Simulation summary

HSE06 run on monoclinic CaGa4O7 [C2/c, monoclinic] finished: calculated E_gap = 4.44 eV
LDA run on tetragonal ordered Pb3Si0.5Ge0.5O [P4/mmm, tetragonal] (remark: doubtful) finished: density of states within about 0.2 eV of the Fermi energy = 0.184 states/eV per atom
DD-r2SCANH run on C6H4S4 [P-1] finished: calculated E_gap = 3.58 eV
r²SCAN run on Sr2LaSnO [P4/mmm] finished: ΔH_f = -1.62 eV atom⁻¹
r2SCAN+D3(BJ) run on orthorhombic silver aluminum selenide [Amm2, orthorhombic] (remark: doubtful: it includes the strain energy of another functional's geometry) finished: ΔH_f = -0.56 eV atom⁻¹
HSE06 run on orthorhombic ordered Hf0.5Ti2.5GaO [Amm2, orthorhombic] finished: mean atomic volume = 13.8 A^3/atom
HSE06+D3(BJ) run on triclinic C2H7N3Se2 [P-1, triclinic] finished: ΔH_f = 0.02 eV atom⁻¹
HSE06 run on Y6IrO12 [R-3], +4.5% uniaxial strain along [0001] finished: largest atomic spin magnetic moment = 1.760 μB